LDA gives a 2D form of ordered In0.5Ga0.5Se (P-3m1) (layer count 1) (remark: doubtful) an IP of 6.28 eV.